Calculated properties

With r2SCAN with spin–orbit coupling, we obtain for C18H14BrN3O2S (P-1) a spin splitting ΔEVB of 0.00 meV, a valence-band linear Rashba/Dresselhaus spin-splitting coefficient of 0.00 eV Å, a conduction-band spin splitting of 0.00 meV and a spin-splitting strength α in the conduction band of 0.00 eV Å. With r2SCAN with spin–orbit coupling, we obtain for rhombohedral SrAgSBr (#166) a spin splitting ΔEVB of 0.00 meV, a valence-band linear Rashba/Dresselhaus spin-splitting coefficient of 0.00 eV Å, a conduction-band spin splitting of 0.00 meV and a spin-splitting strength α in the conduction band of 0.00 eV Å. Calculations on α-Na3Sc2(PO4)3 with r2SCAN with spin–orbit coupling yield a spin splitting ΔEVB of 0.00 meV and a conduction-band spin splitting of 0.00 meV. With r2SCAN with spin–orbit coupling, we obtain for CsAgCl2 (Cmcm) a spin splitting ΔEVB of 0.00 meV, a valence-band linear Rashba/Dresselhaus spin-splitting coefficient of 0.00 eV Å, a conduction-band spin splitting of 0.00 meV and a spin-splitting strength α in the conduction band of 0.00 eV Å. With r2SCAN with spin–orbit coupling, we obtain for monoclinic Ra2Cu2O3 (#12) a spin splitting ΔEVB of 0.00 meV, a valence-band linear Rashba/Dresselhaus spin-splitting coefficient of 0.00 eV Å, a conduction-band spin splitting of 0.00 meV and a spin-splitting strength α in the conduction band of 0.00 eV Å. With r2SCAN with spin–orbit coupling, we obtain for monoclinic C7H8N2OS (#14) a spin splitting ΔEVB of 0.00 meV, a valence-band linear Rashba/Dresselhaus spin-splitting coefficient of 0.00 eV Å, a conduction-band spin splitting of 0.00 meV and a spin-splitting strength α in the conduction band of 0.00 eV Å. Calculations on Ag3VO4 (I-42m) with r2SCAN with spin–orbit coupling yield a spin splitting ΔEVB of 25 meV and a conduction-band spin splitting of 0.00 meV. With r2SCAN with spin–orbit coupling, we obtain for rhombohedral CsNF6 (#166) a spin splitting ΔEVB of 0.00 meV, a valence-band linear Rashba/Dresselhaus spin-splitting coefficient of 0.00 eV Å, a conduction-band spin splitting of 0.00 meV and a spin-splitting strength α in the conduction band of 0.00 eV Å.